Calculated properties

Task: estimate the DFT-HSE06 result for tetragonal VPd (No. 129) (keeping the TaPd lattice).
Answer: electronic density of states near the Fermi level (within about 0.2 eV) 0.794 states/eV per atom

Q: What does DFT-r2SCAN give for tetragonal Sc3MnIn2 (No. 123)?
A: The electronic density of states near the Fermi level (within about 0.2 eV) is 0.691 states/eV per atom, the spin polarization near the Fermi level is -46.15 % and the highest spin magnetic moment among all atomic sites is 3.900 Bohr magnetons.